{"formula": "Y2SiS", "sg": "R-3m, No. 166", "xc": "GGA-PBEsol", "θ_D^el [K]": 360.4}
{"formula": "MgTiCu4", "sg": "F-43m", "xc": "SevenNet-l3i5 (machine-learned potential)", "VRH shear modulus G [GPa]": 45.36, "E_VRH [GPa]": 120.7, "single-crystal elastic constant C11 [GPa]": 163.0, "single-crystal elastic constant C12 [GPa]": 96.37, "single-crystal elastic constant C44 [GPa]": 55.78, "Hill-averaged Poisson ratio": 0.330}